Crystal	Space group	Case	Theory	dNN(Br–Zn) at q = +1 [Å]	Br displacement from the ideal lattice site, charge state +1 [Å]
zinc-blende ZnSe	F-43m	Br on Se's site	DD-RSH-CAM	2.63	0.01